BiSbO4(OH)2 in P1 was studied in r²SCAN+D4, where its formation energy equals -1.08 eV/atom.
Within r²SCAN+rVV10, LiAlTeSe in Pna2_1, #33 is found to have a net magnetic moment of 0.00 μB/atom.
SnP2O6F2 in P-3, #147 was studied in r2SCAN meta-GGA, where its formation energy equals -2.40 eV/atom.
Pd5Au2Hg2Sb in Cmmm, #65 was studied in r2SCAN meta-GGA, where its volume equals 17.1 Å³/atom.
Within r²SCAN, averaged at 300 K, over all directions, Na2BeSiSe4 in I-4 is found to have a mean hole mass of 0.68 mₑ.
Rb5Gd2Sc3O10 in Cmcm was studied in r²SCAN+U ΔSCF, scaled to measurement, where its estimated energy of Ce³⁺'s lowest 4f-5d absorption equals 2.06 eV.
Within r2SCAN meta-GGA, K3Gd3O5NH in C2/m, #12 is found to have a volume of 15.8 Å³/atom.
SrGd11Cu3ZrO24 in P1 was studied in HSE06 hybrid DFT (remark: the magnetic order is undecided), where its largest atomic moment equals 6.87 μB, its magnetisation equals 0.15 T and its lead of parallel spins over the best other order equals -1.8 meV per magnetic atom.
CsLiO in P4/nmm, #129 was studied in rev-vdW-DF2, where its density equals 4.81 g/cm³ and its energy above competing phases equals 24 meV/atom.
Within r²SCAN+D4, Au5Bi2Sb4 in P-3m1, #164 is found to have a calculated band gap of 0.00 eV.
Within r2SCAN meta-GGA, Ce2Be17 in R-3m, #166 is found to have a bulk modulus of 107 GPa.
Zn6Sn5SiSb3As9 in P1, #1 (without spin polarization) was studied in r²SCAN+rVV10, where its density equals 5.51 g/cm³ and its cohesive energy equals 3.01 eV/atom.
Within r2SCAN meta-GGA, K2C3O3N3H in Cmcm is found to have a density of 2.30 g/cm³, an energy above competing phases of -22 meV/atom and a cohesive energy of 5.17 eV/atom.
Within r2SCAN meta-GGA, NdInO3 in R3c is found to have a shear modulus of 55 GPa and a Young's modulus of 145 GPa.
Within r²SCAN+rVV10, Na2Ba4C12H7 in P3m1, #156 is found to have a bulk modulus of 78 GPa.
Within r2SCAN meta-GGA, SrMgPt in P4/nmm, #129 is found to have a formation energy of -0.80 eV/atom.
Within r²SCAN+rVV10, Ba2ThSn2P4 in P-3m1 is found to have a bulk modulus of 55 GPa.
Within r2SCAN meta-GGA, KIrSeS in P-3m1, #164 is found to have a net magnetic moment of 0.00 μB/atom.
Within r2SCAN meta-GGA, RbScAl4CTeSe5 in Cm is found to have a volume of 23.9 Å³/atom.
Within r²SCAN+D4, LiC32O4N2H33 in P1, #1 is found to have a volume of 8.5 Å³/atom.
Within r2SCAN meta-GGA, TaN in P-6 is found to have a shear modulus of 226 GPa and a Young's modulus of 556 GPa. In experiments on TaN (hcp), the Young's modulus is 575.6 GPa.
Within DFT (PBEsol), VSn3 in P4_2/mnm, #136 is found to have a net magnetic moment of 0.00 μB/atom.
The (21-30) surface of YZrRe4 in P63mc was studied in r2SCAN meta-GGA, where its work function equals 3.78 eV.
spinel AlV2O4 in Fd-3m, #227 (face: (2 1 1)) was studied in r2SCAN meta-GGA, where its mean surface energy of the equilibrium shape equals 1.98 J/m², its flatness of the equilibrium shape equals 1, its elongation of the equilibrium shape equals 1, its sphericity of the equilibrium shape equals 0.96 and its formation energy of a 5 nm particle equals -2.675 eV per atom.
Ru3Ge in C2/m was studied in DFT-LDA, where its calculated band gap equals 0.00 eV.
Within DFT-LDA, MgGe(BO3)2 in R-3, #148 (compare: mixture) is found to have a volume in LDA of 8.45 Å³ per atom and a formation energy in LDA of -2.620 eV per atom.
The (21-34) facet of Y6Hf7P14 in R-3, #148 was studied in r2SCAN meta-GGA, where its work function equals 3.79 eV.
Pb2Hf5N4 in R-3m, #166 was studied in r2SCAN meta-GGA, where its net magnetic moment equals 0.00 μB/atom.
Within r²SCAN+U, HfV4O6 in Pnma, #62 is found to have a bulk modulus of 174 GPa.
Ag8PbMg16CdGa6S32 in P1, #1 was studied in r²SCANh, where its calculated band gap equals 2.64 eV.
KNbO2 in R3m, #160 was studied in r2SCAN meta-GGA, where its formation energy equals -2.31 eV/atom.
Within r²SCAN+rVV10, cubic boron antimonide is found to have a formation energy of 0.30 eV/atom.